Simulation summary

Q: What does r2SCAN+U give for Ca<sub>2</sub>BiCrO<sub>6</sub> (space group P2<sub>1</sub>/m, no. 11)?
A: The electron band mass is 0.76 mₑ.

Q: What does r2SCAN+rVV10 give for Fr<sub>5</sub>NbS<sub>4</sub>Cl<sub>2</sub> (space group Amm2, no. 38)?
A: The mean atomic volume is 41.3 Å^3/atom.

Q: What does r2SCAN+rVV10 give for Rb<sub>2</sub>ReI<sub>2</sub>Br<sub>4</sub> (space group I4/m, no. 87)?
A: The mean atomic volume is 34.5 Å^3/atom.

Task: estimate the r2SCAN+rVV10 result for ordered SnTe<sub>0.5</sub>Se<sub>0.25</sub>S<sub>0.25</sub> (space group P2/m, no. 10).
Answer: position of the reflectivity dip 520 nm and reflectivity at the dip wavelength 64 %

Q: What does r2SCAN give for CaMg<sub>7</sub>Si<sub>8</sub>O<sub>24</sub> (space group P1, no. 1)?
A: The mean Ca Bader volume is 11.2 Å3, the mean Mg Bader volume is 4.8 Å3, the mean Si Bader volume is 2.8 Å3 and the mean O Bader volume is 15.0 Å3.

Task: estimate the r2SCAN result for Mg<sub>2</sub>CoIr<sub>5</sub>B<sub>2</sub> (space group P4/mbm, no. 127).
Answer: log-log slope of magnetic moment versus volume 0.24 and K 237 GPa

Task: estimate the r2SCAN+rVV10 result for alpha-ZrNI.
Answer: elastic constant C<sub>44</sub> 9.5 GPa, elastic constant C<sub>55</sub> 15.0 GPa and elastic constant C<sub>66</sub> 71.9 GPa

Q: What does r2SCAN+rVV10 give for Cu<sub>2</sub>SiTe<sub>3</sub> (space group Imm2, no. 44)?
A: The elastic constant C<sub>44</sub> is 39.0 GPa, the elastic constant C<sub>55</sub> is 37.5 GPa and the elastic constant C<sub>66</sub> is 18.9 GPa.

Task: estimate the r2SCAN+rVV10 shifted to the HSE06 gap result for C<sub>7</sub>H<sub>5</sub>Cl<sub>3</sub>O (space group P2<sub>1</sub>/c, no. 14).
Answer: long-wavelength refractive index 1.79, optical permittivity ε<sub>opt</sub> 3.20, refractive index at a wavelength of 589 nm 1.83, zero-frequency electronic birefringence Δn(0) 0.274, birefringence value (Δn) at λ = 589 nm 0.306 and V-number 25

Q: What does HSE06 give for ZrCl<sub>4</sub> (space group Pca2<sub>1</sub>, no. 29)?
A: The calculated min. direct gap is 4.85 eV and the bandgap calculated with spin–orbit coupling (SOC) is 4.84 eV.

Q: What does r2SCAN+U+rVV10 give for HgMnTiI<sub>6</sub> (space group P312, no. 149)?
A: The bandgap calculated with spin–orbit coupling (SOC) is 0.00 eV.

Q: What does r2SCAN give for NaTi<sub>2</sub>SbO<sub>6</sub> (space group P4mm, no. 99)?
A: The principal EFG component V<sub>zz</sub> at the Na site is 0.65 ×10²¹ V/m², the η<sub>Q</sub>(Na) is 0.00, the Na quadrupolar coupling constant C<sub>Q</sub> (absolute value) is 1.64 MHz, the maximum sodium nuclear quadrupole resonance (NQR) frequency is 0.820 MHz, the principal EFG component V<sub>zz</sub> at the Ti site is -1.29 ×10²¹ V/m² and the η<sub>Q</sub>(Ti) is 0.70.

Q: What does r2SCAN give for TaV<sub>2</sub>B<sub>4</sub> (space group Immm, no. 71)?
A: The 5d-projected local density of states at the Fermi level per eV per tantalum atom is 0.41, the 3d-projected local density of states at the Fermi level per eV per vanadium atom is 0.94 and the 2p-projected local density of states at the Fermi level per eV per boron atom is 0.065.

Task: estimate the r2SCAN result for AuIrS<sub>2</sub> (space group R-3m, no. 166).
Answer: bulk modulus B 130 GPa

Task: estimate the r2SCAN+rVV10 shifted to the HSE06 gap result for C18H18O5 (space group C2).
Answer: absorption threshold for vertical transitions at α = 1 μm⁻¹ 4.01 eV, calculated absorption onset energy minus bandgap 0.22 eV, absorption threshold for vertical transitions at α = 10 μm⁻¹ 4.01 eV, α<sub>direct</sub> at λ = 589 nm 0.00 per μm and maximum theoretical PV efficiency for a 0.5-micrometer-thick absorber (direct absorption only) 0.0 %

Task: estimate the r2SCAN result for Fe3GaAs (space group P-6m2).
Answer: lightness (L*) 78, CIE a* -1, CIELAB b* 4 and C* value in CIELAB color space 4